DFT results

LaCrO₄Cl (C2/m, monoclinic) by r2SCAN => electron effective mass at 7° from the normal to the ab plane 2.7 mₑ, effective electron mass at 7° to the a direction 3.5 mₑ, electron effective mass me* along the b direction 5.8 mₑ
FrY(CO₃)₂ (C2/c, monoclinic) by r2SCAN => effective electron mass at 7° to the a direction 0.86 mₑ, electron effective mass me* along the b direction 1.1 mₑ, electron effective mass at 7° from the normal to the ab plane 1.7 mₑ
Mg₂Ge₃O₈ (C2/m, monoclinic) by r2SCAN => electron effective mass me* along the b direction 0.32 mₑ, conduction-band effective mass at 3° from the c axis 0.33 mₑ, me* at 3° from the (100) plane normal 0.43 mₑ
HoYAg2Te4 (Cmm2) by r²SCAN+rVV10 => electron mass parallel to the c-axis 0.33 mₑ, electron effective mass me* along the b direction 0.61 mₑ, electron mass parallel to the a-axis 0.98 mₑ
CsKAgP (P2₁/m, monoclinic) by r²SCAN+rVV10 => electron effective mass me* along the b direction 0.21 mₑ, electron mass parallel to the a-axis 0.52 mₑ, out-of-plane (⊥ ab) electron effective mass m* 0.86 mₑ
Cd₃GeSe₂F₆ (C2/m, monoclinic) by r2SCAN => electron effective mass me* along the b direction 0.28 mₑ, electron effective mass at 9° from the normal to the ab plane 0.33 mₑ, effective electron mass at 9° to the a direction 0.39 mₑ
KTl₂GaI₄ (P2/m, monoclinic) by r²SCAN+rVV10 => me* along [101] 0.24 mₑ, electron effective mass me* along the b direction 0.28 mₑ, me* (2° from [101̄]) 0.78 mₑ
Li₃LaNp₂S₆ (C2/m, monoclinic) by r2SCAN => electron effective mass me* along the b direction 0.50 mₑ, me* (10° from [101]) 0.57 mₑ, me* (14° from [101̄]) 0.69 mₑ
C15H21BrO (P21) by r²SCAN+rVV10 => electron effective mass me* along the b direction 4.0 mₑ, me* (2° from [101]) 5.9 mₑ, me* along [101̄] 31 mₑ
SrMg30ZnO32 (P4/mmm) by r2SCAN => me* in the ab plane 0.37 mₑ, electron mass parallel to the c-axis 0.36 mₑ
C4H8MgN2O8S (P-1) by r²SCAN+rVV10 => electron effective mass at 3° from the b axis 12 mₑ
AgBi₂F₈ (C2/m, monoclinic) by r2SCAN => me* at 3° from the (100) plane normal 22 mₑ
Na₃Np₂TaN₆ (C2/m, monoclinic) by r2SCAN => electron effective mass me* along the b direction 0.61 mₑ, effective electron mass at 6° to the a direction 1.4 mₑ, electron effective mass at 6° from the normal to the ab plane 8.8 mₑ
RbLi₂IBr₂ (P2₁/m, monoclinic) by r²SCAN+rVV10 => electron effective mass me* along the b direction 0.36 mₑ, me* (15° from [101̄]) 0.38 mₑ, me* (10° from [101]) 0.39 mₑ
MgMn₃Cl₈ (R3̄m, rhombohedral) by r²SCAN+U+rVV10 => me* in the ab plane 1.7 mₑ
Cs₄HBrCl₂ (P2/m, monoclinic) by r²SCAN+rVV10 => electron effective mass me* along the b direction 0.61 mₑ, me* (7° from [101]) 0.71 mₑ, me* (7° from [101̄]) 0.97 mₑ
KBaTaO₄ (I4mm, tetragonal) by r2SCAN => me* in the ab plane 0.32 mₑ
LaZnFeSnO₆ (Pc, monoclinic) by r²SCAN+U => me* at 18° from the (100) plane normal 32 mₑ
Ba₂(O₂)F₆ (P1̄, triclinic) by r2SCAN => me* (2° from [110]) 6.4 mₑ
Ba₄GeBr₄ (C2/m, monoclinic) by r²SCAN+rVV10 => electron effective mass me* along the b direction 0.38 mₑ, me* (6° from [101̄]) 0.55 mₑ, me* (28° from [101]) 1.1 mₑ
ErAsTe (Pnma, orthorhombic) by r2SCAN => electron effective mass me* along the b direction 0.18 mₑ, electron mass parallel to the c-axis 0.19 mₑ, electron mass parallel to the a-axis 0.24 mₑ
C₉H₁₃NO₃ (P1̄, triclinic) by r²SCAN+rVV10 => electron effective mass at 11° from the normal to the ab plane 1.9 mₑ, effective electron mass at 10° to the a direction 6.9 mₑ, me* at 11° from the (010) plane normal 24 mₑ
CsAgPuCl₅ (C2/c, monoclinic) by r²SCAN+rVV10 => conduction-band effective mass at 6° from the c axis 14 mₑ, electron effective mass me* along the b direction 25 mₑ
Sn2P2S6 (R-3) by r²SCAN+rVV10 => me* in the ab plane 0.65 mₑ
C₈H₁₈N₂O₉ (P2/c, monoclinic) by r²SCAN+rVV10 => electron mass parallel to the c-axis 2.0 mₑ, electron effective mass me* along the b direction 16 mₑ, effective mass of electrons normal to the (100) plane 22 mₑ
Rb₂AmBr₆ (C2/m, monoclinic) by r²SCAN+rVV10 => electron effective mass me* along the b direction 1.5 mₑ, me* at 9° from the (100) plane normal 3.9 mₑ, conduction-band effective mass at 9° from the c axis 20 mₑ
KNaHfS3 (C2/m) by r2SCAN => me* at 5° from the (100) plane normal 0.64 mₑ, conduction-band effective mass at 5° from the c axis 1.1 mₑ, electron effective mass me* along the b direction 1.8 mₑ
C7H8BrNO2 (P21/c) by r²SCAN+rVV10 => me* (3° from [101̄]) 2.2 mₑ, me* at 22° from the (100) plane normal 2.5 mₑ, electron effective mass me* along the b direction 9.8 mₑ
C₃₆H₂₉N₃O₈ (P1, triclinic) by r²SCAN+rVV10 => me* (6° from [110]) 0.84 mₑ, me* (5° from [11̄0]) 2.0 mₑ
C₂₁H₁₄ClNO (P1̄, triclinic) by r²SCAN+rVV10 => effective electron mass at 18° to the a direction 4.7 mₑ, me* (13° from [101]) 6.6 mₑ, me* at 4° from the (010) plane normal 9.8 mₑ
Ce₂BiCuS₅ (Pnma, orthorhombic) by r2SCAN => electron effective mass me* along the b direction 7.0 mₑ, electron mass parallel to the c-axis 12 mₑ, electron mass parallel to the a-axis 15 mₑ
KPb₂UCl₈ (P2/m, monoclinic) by r²SCAN+U => electron effective mass me* along the b direction 0.39 mₑ, conduction-band effective mass at 15° from the c axis 1.3 mₑ, me* at 15° from the (100) plane normal 5.8 mₑ